Computed values

Task: estimate the rev-vdW-DF2 result for MoO2Br2* → MoO2Br* + Br* on O-precovered, Si-terminated Mo3Si(110) (11.8 O/nm²) (1.35 nm² cell) (remark: the layer has a lower arrangement that the search missed; the saddle has no imaginary mode on a rigid slab; the surface itself rearranges; the layer rearranges into a higher form than its reference, and a lower one may exist).
Answer: Mo-Br distance in the transition state (breaking bond) 2.89 Å, net Bader charge on the adsorbate in the transition state -1.97 e and zero-point correction to the forward barrier -0.01 eV